DFT results

1. tetragonal WPt6Ga in P4/mmm: r2SCAN resistivity times mean free path along worst axis 48.3 ×10⁻¹⁶ Ω m²
2. CrFeRh6 in P4/mmm: r2SCAN resistivity times mean free path along worst axis 8.42 ×10⁻¹⁶ Ω m², spin polarisation of current -7 %
3. orthorhombic Sr2Pd5Sn4 in Fmmm: r2SCAN resistivity times mean free path along worst axis 24.9 ×10⁻¹⁶ Ω m²
4. tetragonal CaSc3Ru2 in P4/mmm: r2SCAN resistivity times mean free path along worst axis 21.0 ×10⁻¹⁶ Ω m²
5. orthorhombic HfGaGe in Cmcm: r2SCAN resistivity times mean free path along worst axis 20.0 ×10⁻¹⁶ Ω m²
6. MgNi2Ge in P63/mmc: r2SCAN resistivity times mean free path along worst axis 12.2 ×10⁻¹⁶ Ω m²
7. monoclinic CrNi3P4 in Pm: r2SCAN resistivity times mean free path along worst axis 36.4 ×10⁻¹⁶ Ω m²
8. orthorhombic La6Pt2Sn in Immm: r2SCAN resistivity times mean free path along worst axis 36.0 ×10⁻¹⁶ Ω m²